Simulation summary

| Crystal | System | Functional | Remark | Mean length of the stretching bonds [Å] | Cartesian force constant between the bond's two atoms (along the bond) [eV/Å²] |
|---|---|---|---|---|---|
| α-cristobalite SiO2(101) slab bearing 4.9 single silanols (≡Si-OH) per square nanometer of surface | band of the O-H stretch of OH bonded to Si (one mode per cell) at the reacting site after the step O-HfBr3* + NH3 → O-HfBr2(NH2)* + HBr (earlier: HfBr4 binds at O-H and loses Br as HBr), cell area 1.6 nm² | r2SCAN+rVV10 | the product may have lower forms | 0.961 | 50.1 |